{"compound": "clean Si0.75Ge0.25(001)-2×1", "system": "band of the antisymmetric Ge-H stretch of GeH3 bonded to Si (one mode per cell) at the reacting site after the step GeH4(g) → GeH3* + H* (at the two atoms of one dimer (bare Si and bare Si)), in-plane cell area of 2.4 nm²", "method": "GGA-PBEsol", "remark": "not checked against measurements; the product may have lower forms", "infrared intensity I_⊥ (per cell, field perpendicular to the surface plane) [km/mol]": 0.0}
{"compound": "a-SiO2 with 4.1 surface OH sites per nm²", "system": "band of the Si-H stretch of SiH2 bonded to I and O (2 modes per cell) at the reacting site after the step O-H* + SiH2I2 → O-SiH2I* + HI, in-plane cell area of 1.5 nm²", "method": "rev-vdW-DF2", "remark": "not checked against measurements; one small patch, and a learned potential made the glass; the product may have lower forms", "infrared intensity I_⊥ (per cell, field perpendicular to the surface plane) [km/mol]": 39}
{"compound": "dimerized Si(100) slab (2×1 reconstruction, one terminal H per dimer atom)", "system": "band of the bend of SiH bonded to three Si (2 modes per cell) at the reacting site before the step Si-H* + SiMe3(NMe2) → Si-SiMe3* + HNMe2, in-plane cell area of 1.2 nm²", "method": "GGA-PBEsol", "remark": "not checked against measurements", "infrared intensity I_⊥ (per cell, field perpendicular to the surface plane) [km/mol]": 0.2}
{"compound": "HfO2(001) (monoclinic, hydroxylated, 7.6 bridging OH/nm²)", "system": "band of the antisymmetric deformation of CH3 bonded to Si (6 modes per cell) at the reacting site after the step O-H* + SiMe3(NMe2) → O-SiMe3* + HNMe2, in-plane cell area of 1.1 nm²", "method": "GGA-PBEsol", "remark": "not checked against measurements; the product may have lower forms", "infrared intensity I_⊥ (per cell, field perpendicular to the surface plane) [km/mol]": 8.7}
{"compound": "hydroxylated α-Al2O3(0001) surface with 15.3 bridging OH groups per nm²", "system": "band of the O-H stretch of OH bonded to two Al (the lower in wavenumber of 2 such; 7 modes per cell), in-plane cell area of 1.4 nm²", "method": "r2SCAN+rVV10", "remark": "not checked against measurements", "infrared intensity I_⊥ (per cell, field perpendicular to the surface plane) [km/mol]": 49}
{"compound": "dimerized Ge(100)-(2×1) slab with one Ge–OH and one Ge–H bond per dimer (all Ge–OH on the same side of the row)", "system": "band of the rock of CH3 bonded to N (the lower in wavenumber of 2 such; 3 modes per cell) at the reacting site after the step O-H* + Hf(NEtMe)4 → O-Hf(NEtMe)3* + HNEtMe, in-plane cell area of 1.3 nm²", "method": "r2SCAN+rVV10", "remark": "not checked against measurements; this method's intensities are noisy on Si and Ge, and weak ones by twofold or more; the product may have lower forms", "infrared intensity I_⊥ (per cell, field perpendicular to the surface plane) [km/mol]": 0.2}
{"compound": "Si0.5Ge0.5(100)-(2×1), with one H on each dimer atom", "system": "band of the Mo-Si stretch of Si bonded to two Ge, Mo and Si (mixed with the motion of the slab's own bonds; one mode per cell) at the reacting site after the step Si-H* + MoO2Cl2 → Si-MoO2Cl* + HCl, 1.2 nm² cell", "method": "GGA-PBEsol", "remark": "not checked against measurements; one random arrangement of the alloy; the product may have lower forms; less sure, as it couples to atoms that were held; rough, from few k-points", "I_IR per cell (in-plane, x + y) [km/mol]": 13}
{"compound": "AlN(10-10) with 1 ML NH2 atop surface Al and 1 ML H atop surface N (one per site)", "system": "band of the symmetric N-H stretch of weakly hydrogen-bonded NH2 bonded to Al and Mo (one mode per cell) at the reacting site after the step N-H* + MoO2Cl2 → N-MoO2Cl* + HCl, in-plane cell area of 0.9 nm²", "method": "GGA-PBEsol", "remark": "not checked against measurements; the product may have lower forms; rough, from few k-points", "I_IR per cell (in-plane, x + y) [km/mol]": 250}
{"compound": "β-Si3N4(0001) with 6.0 NH2/nm² and 6.0 NH/nm²", "system": "band of the twist of NH2 bonded to Hf and Si (one mode per cell) at the reacting site after the step N-H* + Hf(NMe2)4 → N-Hf(NMe2)3* + HNMe2, in-plane cell area of 1.5 nm²", "method": "rev-vdW-DF2", "remark": "not checked against measurements; the product may have lower forms", "infrared intensity I_⊥ (per cell, field perpendicular to the surface plane) [km/mol]": 0.8}
{"compound": "clean (0001) surface of ruthenium", "system": "band of the N-H stretch of NH bonded to C and Ru (one mode per cell) at the reacting site after the step aniline → NHPh* + H* (aniline dissociates at a bond to H), in-plane cell area of 1.0 nm²", "method": "GGA-PBEsol", "remark": "not checked against measurements; the product may have lower forms", "infrared intensity I_⊥ (per cell, field perpendicular to the surface plane) [km/mol]": 0.4}
{"compound": "ZrO2(-111) (monoclinic, hydroxylated, 4.5 bridging OH/nm²)", "system": "band of the bend of OH bonded to two Zr (the higher in wavenumber of 2 such; 6 modes per cell), in-plane cell area of 1.3 nm²", "method": "GGA-PBEsol", "remark": "not checked against measurements", "infrared intensity I_⊥ (per cell, field perpendicular to the surface plane) [km/mol]": 85}